DFT results

FeIrO4 [P2/c, monoclinic] by r2SCAN -> mass density 8.43 g/cm³, formation energy ΔE_cp relative to the most competing phases 49 meV/atom, energy of cohesion 5.00 eV/atom, density of states at the Fermi energy 0.38 per eV per atom
CsPd2O3 [R-3m] by Boltzmann equation in r2SCAN -> off-diagonal fraction κ_OD/κ_L at 300 K (BTE, r2SCAN) 3.90 %, max/min LTC anisotropy at 300 K (DFT-r2SCAN + BTE) 4.62, κ_lat along the lowest-conductivity axis (T = 300 K, BTE, r²SCAN) 1.88 W/m·K, average phonon broadening relative to mode frequency at 300 K from the BTE with the r2SCAN functional 1.19 %, average lattice thermal conductivity at 300 K (r2SCAN) 6.41 W/m·K